{"compound": "amorphous In-Ga-Zn-O (In:Ga:Zn = 3:2:1)", "system": "Ga atom (bonded to 5 O; 2.92 Å from the defect) at interstitial H (charge -1; as H on metal; nearest metals In at 1.8 Å, In at 1.9 Å, Ga at 2.9 Å, Ga at 3.0 Å and Ga at 3.1 Å)", "method": "HSE06 on r2SCAN geometries", "remark": "such values missed their lab check; a learned potential made the glass; usually not the lowest form at this charge; includes a lasting rearrangement of the glass", "⁷¹Ga quadrupolar coupling constant C_Q [MHz]": -8.4}
{"compound": "a 5-atom Al cluster on monolayer MoSe2", "system": "lowest form found, unreacted with the surface", "method": "PBEsol", "remark": "the same calculation in r2SCAN+rVV10 missed its lab check", "energy gain per atom on clustering of isolated adatoms (positive if clustering is favorable) [eV]": 0.78, "detachment energy of one atom to an isolated adatom [eV]": 1.08, "formation energy per atom with respect to bulk metal [eV]": 1.48, "cluster binding energy per atom with respect to atoms in vacuum (> 0 if bound) [eV]": 2.33, "ΔE of fission into supported clusters of size 3 and 2 [eV]": 2.20}
{"compound": "diffusion of the pair of substitutional S and a vacancy on Si sites along the coincidence interface of Si-terminated CoSi2(111) with Si-terminated 3C-SiC(111)", "system": "9:13 lattice match, 13.9° rotation, strains of 1.5% and 1.5% in SiC", "method": "r2SCAN", "remark": "this method missed its lab check; an idealized interface", "segregation energy of the defect from the CoSi2 lattice interior (negative = trapped at the boundary) [eV]": -1.64}
{"compound": "amorphous oxide of Ga and Zn in the atomic ratio 1:2", "system": "Zn atom (bonded to 4 O; 3.77 Å from the defect) at an O vacancy with one H 2.8 Å away (charge -1; as H on metal; the missing O was bonded to 3 Ga; the metals nearest to the vacant site are Ga at 1.5 Å, Ga at 1.6 Å, Ga at 2.5 Å, Zn at 3.3 Å and Zn at 3.7 Å)", "method": "r2SCAN", "remark": "such values missed their lab check; a learned potential made the glass; metals trap two of the electrons, and in HSE06 such forms are almost never as stable as charge +1", "⁶⁷Zn quadrupolar coupling constant C_Q [MHz]": -14.0, "quadrupole asymmetry parameter η": 0.52}
{"compound": "α-cristobalite SiO2(101) with 4.9 single silanols per nm²", "system": "reaction Ga-O-H* + InMe3 → Ga-O-InMe2* + CH4 (next cycle's ligand exchange; following O-H* + GaMe3 → O-GaMe2* + CH4 and then O-GaMe2* + H2O → O-GaMe(OH)* + CH4 and then O-GaMe(OH)* + H2O → O-Ga(OH)2* + CH4; the grafted Ga is bonded to one O and one OH of the surface), 1.63 nm² cell", "method": "transition-state theory on r2SCAN+rVV10", "remark": "this method missed its lab check on barriers; the reference surface relaxed to a lower form; the starting fragment isn't quite the equation's", "log_10 k(100 °C) for barrier crossing by the adsorbed reactant (k in s⁻¹)": 9.0, "log_10 k(200 °C) for barrier crossing by the adsorbed reactant (k in s⁻¹)": 9.8, "log_10 k(300 °C) for barrier crossing by the adsorbed reactant (k in s⁻¹)": 10.4, "log_10 k(400 °C) for barrier crossing by the adsorbed reactant (k in s⁻¹)": 10.7}
{"compound": "Ga/Gd co-doped rocksalt AlN with 8.33% Ga and 8.33% Gd on the cation sites", "system": "fully relaxed Al40Ga4Gd4N48 supercell, one special quasi-random structure", "method": "r2SCAN+rVV10", "remark": "this method missed its lab check", "energy relative to the wurtzite phase [meV per formula unit]": 422.2}
{"compound": "β-Si3N4(0001) with 6.0 NH2 and 6.0 NH per nm²", "system": "etch step (*N)SiF3 + SF4(g) → *N(SF3) + SiF4(g) (SF4 breaking the last Si-N back bond; once the site has reacted with 2 HF; the site also has a dative bond), 1.50 nm² cell", "method": "HSE06-D3(BJ)//r2SCAN+rVV10 with a ωB97M-V cluster correction", "remark": "not checked against measurements; the reference surface relaxed to a lower form", "adsorption energy E_ads before reaction (negative = exothermic) [eV]": -0.47}
{"compound": "substitutional W at the Σ5(210)[001] symmetric tilt grain boundary in fcc Cu", "system": "0.14 nm² of boundary per W atom, tensile test along the boundary normal at T = 0 K, in-plane lattice constants held fixed, 30-site bicrystal, shortest in-plane dimension 3.6 Å, boundary separation 12 Å", "method": "RPBE", "remark": "not checked against measurements", "change in ideal tensile strength relative to the clean grain boundary [%]": 12.1}
{"compound": "interstitial Ag atom in organosilicate glass (SiCOH) with 25% CH2 bridges", "system": "charge state -1, E_F at midgap, averaged over the lowest-energy site of each cell", "method": "r2SCAN", "remark": "not checked against measurements; the glass is a bond-switching model", "E_sol (ref. bulk Ag) [eV]": 3.14, "solution energy with a gas-phase Ag atom as reference [eV]": 0.27}
{"compound": "anatase TiO2(001) hydroxylated to 4.7 terminal OH groups/nm²", "system": "surface O atom (bonded to 2 Ti, and to Cl of the adsorbate; 0.9 Å below the adsorbate-free surface's top heavy atom) beside intact adsorbed ClF3, adsorption density 0.78 nm⁻²", "method": "HSE06 ΔSCF on r2SCAN+rVV10 geometries", "remark": "its lab check passed, but had no case like this; the real surface's full reconstruction is left out; partly dissociated, with a bond stretched by over 18%", "O 1s binding energy (referenced to the vacuum level of the adsorbate-free surface, calibrated to one measured line) [eV]": 537.11, "O 1s chemical shift referenced to the substrate's own O 1s line [eV]": 1.36}
{"compound": "m-ZrO2", "system": "Mg atom occupying a Zr lattice site next to a Ta atom occupying a Zr lattice site, charge -2, spin 1/2, about C1 symmetry, nucleus: Zr with 7 O at 2.07 to 2.26 Å, 3.47 Å from the atom with the most spin", "method": "PBEsol on HSE06 geometries", "remark": "hardly checked against measurements for such a metal; the isotropic part lacks core polarization", "⁹¹Zr anisotropic hyperfine coupling constant b (A∥ = a + 2b) [MHz]": -1.24}
{"compound": "Pt(111) (clean surface)", "system": "ordered monolayer of the phosphonic acid C8H19O3P (R-PO(OH)2 → RPO3* + H2, R = octyl), packing density 5 molecules/nm², 1 per supercell", "method": "rev-vdW-DF2", "number of tail bonds in the gauche conformation [per cell]": 0, "average number of bonds between adsorbate and surface, N_b [per molecule]": 3, "avg. bond length, adsorbate O to substrate Pt [angstrom]": 2.06}
{"compound": "gaseous GeH2Me", "system": "name: dihydrido(methyl)germanium", "method": "binary-encounter-Bethe (BEB) theory on G0W0 levels//ωB97X-D3(BJ)", "remark": "not checked against measurements", "total electron-impact ionization cross section at 10 eV [Å²]": 0.284, "total electron-impact ionization cross section at 12 eV [Å²]": 0.649, "total electron-impact ionization cross section at 15 eV [Å²]": 1.74, "total electron-impact ionization cross section at 20 eV [Å²]": 3.75, "total electron-impact ionization cross section at 30 eV [Å²]": 6.31, "total electron-impact ionization cross section at 50 eV [Å²]": 7.91}
{"compound": "amorphous In-Ga-Zn-O (In:Ga:Zn = 2:1:2)", "system": "O atom (bonded to 3 In and 1 Zn; 2.78 Å from the defect) at an O vacancy holding one H (charge +1; as H on metal; the missing O was bonded to 2 Ga and 1 Zn; nearest metals Ga at 1.7 Å, Zn at 2.1 Å, Ga at 2.8 Å, Zn at 2.9 Å and In at 3.4 Å)", "method": "r2SCAN", "remark": "not checked against measurements; a learned potential made the glass; includes a lasting rearrangement of the glass; without the cell's charged background, about 0.2 eV higher per unit of positive charge; with the core hole its sign may differ", "O 1s binding energy shift in the initial-state approximation, relative to the O mean in the pristine film [eV]": 0.10, "initial-state oxygen 1s core-electron binding energy minus that of the same atom without the defect [eV]": 0.24}
{"compound": "amorphous In-Ga-Zn-O (In:Ga:Zn = 2:3:1)", "system": "In atom (bonded to 5 O; 3.21 Å from the defect) at an O vacancy holding two H (charge 0; as two H on metals; the missing O was bonded to 1 In and 2 Ga; nearest metals Ga at 2.0 Å, In at 2.1 Å, Ga at 2.5 Å, In at 3.0 Å and Ga at 3.4 Å)", "method": "r2SCAN", "remark": "such values missed their lab check, which had only other elements; a learned potential made the glass", "¹¹⁵In C_Q [MHz]": 146, "quadrupole asymmetry parameter η": 0.89}
{"compound": "polar o-Hf0.5Zr0.5O2 co-doped on the cation sublattice with Y (6.25%) and Ta (6.25%)", "system": "in-plane lattice fixed to the polar phase's (001) plane at 0% biaxial strain, most stable orientation of this phase, one Hf14Zr14Y2Ta2O64 special quasirandom structure", "method": "HSE06 on r2SCAN+rVV10 geometries", "remark": "not checked against measurements", "relative energy with respect to the ferroelectric Pca2_1 film [meV per formula unit]": 0.0}
{"compound": "a-InGaZnO4 with 6.9 surface OH sites per nm²", "system": "band of the Ga-O stretch of O bonded to Ga and Mo (mixed with the Mo-O stretch of O bonded to Ga and Mo; one mode per cell) at the reacting site after the step O-MoO2Cl* + H2O → O-MoO2(OH)* + HCl (earlier: MoO2Cl2 binds at O-H and loses Cl as HCl), 1.2 nm² surface cell", "method": "PBEsol", "remark": "such values missed their lab check in r2SCAN+rVV10; one small patch, and a learned potential made the glass; the product may have lower forms", "harmonic frequency [cm^-1]": 507}
{"compound": "gas-phase ion-pair formation e⁻ + SbH2(OSiMe3) → SbH2⁻ + OSiMe3⁺ (rearranged) + e⁻", "method": "CCSD(T)//ωB97X-D3(BJ)", "remark": "not checked against measurements", "thermodynamic threshold energy at 0 K [eV]": 8.19}
{"compound": "Ge", "system": "C substitutional next to a S substitutional, net magnetization 1 μB (q = +1), 0 μB (q = 0)", "method": "DD-r2SCAN + one-dimensional multiphonon theory with HSE06 coupling", "remark": "from an extrapolated curve; such values missed their lab check badly, and real capture can be far faster", "direct NMP hole capture cross section, 300 K, charge state 0 [cm²]": 5.4e-15}
{"compound": "amorphous In-Ga-Zn-O (In:Ga:Zn = 1:4:1)", "system": "In atom (neighbours O at 2.04, 2.07, 2.08 and 2.08 Å; nearest metal Ga at 3.37 Å; 4.01 Å from the defect) at an O vacancy with one H 2.2 Å away (charge 0; as H on metal; the missing O was bonded to 3 Ga; the metals nearest to the vacant site are Ga at 1.6 Å, Ga at 1.7 Å, Ga at 2.4 Å, Ga at 3.7 Å and Ga at 3.7 Å)", "method": "HSE06 on r2SCAN geometries", "remark": "a learned potential made the glass; this form is never the stable one in HSE06", "s contribution to the local spin moment in the PAW sphere [electrons]": 0.000, "on-site p spin magnetisation within the PAW radius [electrons]": 0.000, "local d spin magnetization in the PAW sphere [electrons]": 0.000}
{"compound": "the reaction Al(C2H5)3* → Al(C2H5)2* + C2H5* on Al-terminated θ-CuAl2(001) precovered with 2.2 Me-amd per nm²", "system": "1.83 nm² cell, Me-amd: N,N'-dimethylacetamidinate", "method": "harmonic transition-state theory on rev-vdW-DF2", "remark": "this method missed its lab check on clean surfaces' barriers; the surface itself rearranges; the layer has a lower arrangement that the search missed; the barrier may be too high, as the path starts above the reactants' lowest state; the saddle has no imaginary mode on a rigid slab; the layer rearranges into a higher form than its reference, and a lower one may exist; may be too fast, as any rise to the separated fragments isn't counted", "log10(k_f/s⁻¹) at 200 °C": 4.7, "log10(k_f/s⁻¹) at 300 °C": 5.7, "log10(k_f/s⁻¹) at 400 °C": 6.5}
{"compound": "MoTe2 (2H polytype, P63/mmc) containing 5.4×10²⁰ V atoms per cm³ on 4.17% of its Mo lattice sites", "system": "layered bulk, neutral dopants in a periodic supercell, undoped r2SCAN+rVV10 lattice parameters, without SOC", "method": "r2SCAN on r2SCAN+rVV10 geometries", "remark": "the same calculation in HSE06 missed its lab check; the sampled k-points may miss some valleys", "optical effective mass of holes m*_opt [m₀]": 1.47, "plasma energy E_p without background dielectric screening [eV]": 0.713}
{"compound": "fluorinated monoclinic HfO2(-111), with 18.3 F per nm²", "system": "one impact of a neutral 50 eV Kr atom, incident along the normal, aimed at a point 0.1 Å from the highest Hf atom, on a line that passes 0.54 Å from F 1.8 Å above the top and 0.10 Å from Hf at the top, slab at 0 K, depths below the host's highest atom, negative above it", "method": "r2SCAN molecular dynamics", "remark": "one trajectory, not a mean", "slab kinetic energy at 1.2 fs [eV]": 0.00, "slab kinetic energy at 7.3 fs [eV]": 0.00, "slab kinetic energy at 13.4 fs [eV]": 0.07, "slab kinetic energy at 19.8 fs [eV]": 2.80, "slab kinetic energy at 27.6 fs [eV]": 18.13, "slab kinetic energy at 36.5 fs [eV]": 16.97}
{"compound": "O3 adsorbed on Rh(211) precovered with 7.5 O per nm²", "system": "1.07 nm² cell", "method": "rev-vdW-DF2", "remark": "a stray imaginary mode, so a lower structure may lie near; an adsorbed state may be short-lived; it may split as it lands", "nearest-neighbour O_ads–Rh_surf distance [angstrom]": 2.02, "maximum O–O bond distance in the adsorbate [angstrom]": 1.47}
{"compound": "bixbyite-structure In2O3(111) surface hydroxylated with 3.4 bridge-bonded OH per nm²", "system": "reaction OH* + AcOH → OAc* + H2O (surface group's replacement), 1.78 nm² supercell", "method": "HSE06-D3(BJ)//r2SCAN+rVV10", "remark": "not checked against measurements; a more strongly bound state lies off this path", "E_ads before reaction (negative = bound) [eV]": -0.75}
{"compound": "a (110) superlattice of perovskite SrTiO3 and SrSnO3", "system": "1 and 1 cation planes in turn, stress-free, space group P21, pseudocubic axes a ≤ b", "method": "PBEsol on r2SCAN+rVV10 geometries", "remark": "not checked against measurements", "average a-axis dynamical effective charge of strontium [e]": 2.54, "site-averaged b-axis Born effective charge of strontium [e]": 2.57, "mean strontium Born dynamical charge along c [e]": 2.53, "average a-axis dynamical effective charge of tin [e]": 4.97, "site-averaged b-axis Born effective charge of tin [e]": 4.96, "mean tin Born dynamical charge along c [e]": 4.30}
{"compound": "gallium arsenide GaAs", "space_group": "F-43m, no. 216", "system": "Bi replacing As at the Ga-core Frank partial of vacancy type, Burgers vector b = 1/3⟨111⟩, dislocation line ∥ ⟨110⟩, stacking fault plane (111), most stable core found, defect spacing along the line 16.0 Å", "method": "r2SCAN", "remark": "this method missed its lab check in Si", "defect–dislocation interaction energy at defect charge q = 0, with attraction counted as positive [eV]": 0.74}
{"compound": "diamond (C)", "system": "Sn substitutional next to a C self-interstitial, charge -1, Cs symmetry, local vibrational mode: the highest of 5 found about its light atoms, mainly a stretch of C-C", "method": "RPBE at r2SCAN's lattice", "remark": "the defect has a further local mode, which wasn't calculated", "harmonic vibrational frequency [cm^-1]": 1837}
{"compound": "diamond cubic Si", "space_group": "Fd-3m", "system": "Se on Si's site next to interstitial Cl, net spin 0 μB at charge +1 and 1 μB at charge 0", "method": "DD-r2SCAN", "remark": "it has rearranged away from the named sites; such values missed their lab check", "Franck–Condon shift d_FC in charge state +1, from the geometry of charge state 0 [eV]": 0.02, "Huang–Rhys factor in charge state +1, starting from the geometry of charge state 0": 0.75, "1D effective phonon energy ħΩ, charge +1, +1/0 CCD [meV]": 28, "Franck–Condon shift d_FC in charge state 0, from the geometry of charge state +1 [eV]": 0.02, "Huang–Rhys factor in charge state 0, starting from the geometry of charge state +1": 0.70, "1D effective phonon energy ħΩ, charge 0, +1/0 CCD [meV]": 26}
{"compound": "intermetallic CoAl", "space_group": "Pm-3m, no. 221", "system": "[221] tensile deformation with full transverse and shear relaxation", "method": "r2SCAN", "remark": "run without spin, though a magnetic state lies lower at the highest stress", "transverse strain along [1-10] at 1% tensile strain [%]": -0.1, "transverse strain along [1-10] at 2.5% tensile strain [%]": -0.3, "transverse strain along [1-10] at 5% tensile strain [%]": -0.6, "transverse strain along [1-10] at 7.5% tensile strain [%]": -0.8, "transverse strain along [1-10] at 10% tensile strain [%]": -1.1, "transverse strain along [1-10] at 12.5% tensile strain [%]": -1.3}
{"compound": "HfZrO4", "space_group": "Pc", "system": "Y on Zr's site next to interstitial H, polar orthorhombic phase, Hf and Zr in alternate (001) planes, charge +1, spin 1/2, about C1 symmetry, nucleus: Zr with 7 O at 2.07 to 2.20 Å and 1 H at 2.43 Å, 3.2 Å from the atom with the most spin", "method": "DD-PBE0 on HSE06 geometries", "remark": "a lower, rearranged state exists", "⁹¹Zr quadrupole coupling constant C_Q [MHz]": 11.4, "spin density integrated over the atom's Voronoi cell [electrons]": -0.005}
{"compound": "clean (110) surface of InAs", "system": "reaction NH3 → NH2* + H* (dissociative adsorption), 1.57 nm² supercell", "method": "transition-state theory on r2SCAN+rVV10", "remark": "this method missed its lab check on barriers", "log10 of the number of barrier crossings per second per free site from the gas at 1 Torr, 300 °C": -4.9, "log10 of the number of barrier crossings per second per free site from the gas at 1 Torr, 400 °C": -3.7, "base-10 logarithm of the rate constant (s⁻¹) at 100 °C, with the adsorbed state as the initial state": -13.0, "base-10 logarithm of the rate constant (s⁻¹) at 200 °C, with the adsorbed state as the initial state": -7.5, "base-10 logarithm of the rate constant (s⁻¹) at 300 °C, with the adsorbed state as the initial state": -3.9, "base-10 logarithm of the rate constant (s⁻¹) at 400 °C, with the adsorbed state as the initial state": -1.3}